Computed values

tetragonal BaCo2Ge2 (barium cobalt germanide) (I4/mmm, no. 139) by r2SCAN → one-dimensional rms displacement of Ba atoms at 0 K 0.039 Å, one-dimensional rms displacement of Co atoms at 0 K 0.044 Å, one-dimensional rms displacement of Ge atoms at 0 K 0.042 Å
BaBe2N2 (I4/mcm) by r2SCAN → one-dimensional rms displacement of Ba atoms at 0 K 0.036 Å, one-dimensional rms displacement of Be atoms at 0 K 0.059 Å, one-dimensional rms displacement of N atoms at 0 K 0.060 Å